Computed values

At the r²SCAN+rVV10//rev-vdW-DF2 level, cyclo[C(CH3)(SiCl)CHCHCHCH] adsorbed on Si-terminated PtSi(011) (axes b < a < c) (remark: the same calculation in rev-vdW-DF2 missed its lab check; the surface itself rearranges) shows a formation energy relative to CH4(g), SiH4(g), HCl(g) and H2(g) of 4.37 eV. According to r²SCAN+rVV10, 1,3-dimethylimidazol-2-ylidene adsorbed on amorphous SiO2 with 4.1 F per nm² (molecularly adsorbed at 0.69 per nm²) (remark: one small patch, and a learned potential made the glass; the surface is metastable, as it has a lower form) has a substrate deformation energy E_def,sub of 2.18 eV, a distortion energy of the adsorbate, E_dist,ads of 0.12 eV, an interaction energy (E_int) of the distorted fragments, adsorbate and surface of -3.87 eV and a nonlocal vdW term of the adsorption energy of -0.50 eV. At the r2SCAN meta-GGA level, Ge (Fd-3m) doped with 1.85 at.% substitutional P (8.1×10²⁰ cm⁻³) (non-SOC calculation, ordered array of neutral impurities, host at its undoped r2SCAN lattice constants, conduction band edge defined at L) (remark: not checked against measurements) shows an E_F − E_C (rigid-band approximation, undoped host at the same electron concentration) of 0.436 eV and a Fermi-level DOS of the undoped crystal in the rigid-band approximation (RBA) at the same electron density n of 5e+21 per eV per cm³. At the ωB97M-V//ωB97X-D3(BJ) level, the reaction TaClBr3⁺(g) → TaClBr2(g) + Br⁺(g) (remark: not checked against measurements; a ground state's spin is unsure) shows a fragmentation energy at 0 K of 8.30 eV. According to transition-state theory on HSE06-D3(BJ)//r²SCAN+rVV10, the etch step (*N)2(*NH)SnF + HF(g) → (*N)2SnF2···*NH2 (HF adding across the Sn-N back bond (to *NH); Sn in place of the reacting Si atom) on NH2/NH-terminated β-Si3N4(0001) (6.0 NH2/nm², 6.0 NH/nm²) (periodic slab with a lateral area of 1.50 nm²) (remark: r2SCAN+rVV10 missed its lab check on barriers; the saddle may be that of another motion) has a log₁₀[r(1 Torr, 250 °C)/s⁻¹] for reaction from the gas phase (r per free site) of 1.7, a log₁₀[r(1 Torr, 600 °C)/s⁻¹] for reaction from the gas phase (r per free site) of 1.9, a log10(k/s⁻¹) for barrier crossing from the adsorbed state at 25 °C of -0.5, a log10(k/s⁻¹) for barrier crossing from the adsorbed state at 250 °C of 4.9 and a log10(k/s⁻¹) for barrier crossing from the adsorbed state at 600 °C of 7.8. According to B2GP-PLYP-D3(BJ)//ωB97X-D3(BJ), gaseous AlMe(OH)2 (name: dihydroxo(methyl)aluminium) (remark: not checked against measurements; the ion is at best metastable) has an adiabatic electron affinity (AEA) of -0.13 eV and an E(neutral) − E(anion) at the anion's equilibrium geometry of 0.66 eV. According to r²SCAN on HSE06 geometries, a vacant gallium site next to boron on the gallium site (VGa–BGa) in wurtzite gallium nitride (charge -2, spin 1/2, about C1 symmetry, nucleus: Ga with 4 N at 1.93 to 1.99 Å, 1.99 Å from the atom with the most spin) (remark: the isotropic part lacks core polarization; in a test radical the isotropic part was over 25% off the all-electron value) has an isotropic hf interaction constant a of ⁶⁹Ga of -102 MHz and a ⁶⁹Ga anisotropic hyperfine parameter b (A∥ = a + 2b) of -2.17 MHz. According to r²SCAN ΔSCF, an interstitial oxygen atom next to a substitutional antimony dopant (O_i–Sb_Si) in diamond cubic silicon (charge +1, atom: O with 2 Si at 1.60 to 1.62 Å, part of the defect) (remark: such values missed their lab check; one k-point can split like atoms by about 0.3 eV) has an O 1s BE shift referenced to the O_i defect with charge 0 of 0.44 eV, an initial-state contribution to the O 1s core-level shift relative to interstitial O in charge state 0 of 0.44 eV and a core-hole screening contribution to the O 1s binding-energy shift with respect to the oxygen interstitial with charge 0 of 0.00 eV.